formula	space group	functional	lowest optical phonon at the zone centre (negative if imaginary) [cm⁻¹]
Ni$_3$AgAl$_4$	R3m	SevenNet-0 (machine-learned potential)	43.16
Cs3IrF6	C2/m	SevenNet-l3i5 (machine-learned potential)	23.75
Ni$_2$AuCu	P4mm	MACE-MPA-0 (machine-learned potential)	87.29
Sc$_2$SbSe	P$\bar{6}$m2	PBEsol	134.1
Mg$_8$Rh$_2$Au	C2/m	MACE-MPA-0 (machine-learned potential)	41.58
W$_6$Ag	C2/m	EAM (force field)	121.9
Fe$_2$Pt$_3$Al	Cmmm	PET-OMat-S (machine-learned potential)	61.24
Fe$_4$Ni$_3$	R3m	PET-OMat-S (machine-learned potential)	41.98